First-principles data

With r2SCAN, we obtain for orthorhombic Th-Mn-Al compound ThMn₂Al₅ (space group Immm, orthorhombic) a formation energy per atom of -0.3 eV atom⁻¹.
With r2SCAN+rVV10, we obtain for TaNbO2Cl4 (space group P-1) an average volume per atom of 20 Å³/atom.